{"formula": "Cu2SnBr6", "case": "neutral Br vacancy in a sheet, 36-atom cell", "xc": "HISS", "ionization energy [eV]": 6.67}